| Compound | System | Method | Remark | Decadic logarithm of the forward rate coefficient in s⁻¹ at 200 °C | Decadic logarithm of the forward rate coefficient in s⁻¹ at 300 °C | Decadic logarithm of the forward rate coefficient in s⁻¹ at 400 °C |
|---|---|---|---|---|---|---|
| splitting of surface-bound ScCl$_{3}$ into surface-bound ScCl$_{2}$ and Cl on the Al/Sc-terminated (111) face of Al$_{3}$Sc already carrying 16.4 adsorbed aluminum atoms per square nanometer | lateral cell area: 1.16 nm² | harmonic transition-state theory on r2SCAN+rVV10//rev-vdW-DF2 | the same calculation in rev-vdW-DF2 missed its lab check on clean surfaces' barriers; the surface itself rearranges; the barrier may be too high, as the path starts above the reactants' lowest state; the layer rearranges into a lower form than its reference; may be too fast, as any rise to the separated fragments isn't counted | 2.6 | 4.4 | 5.7 |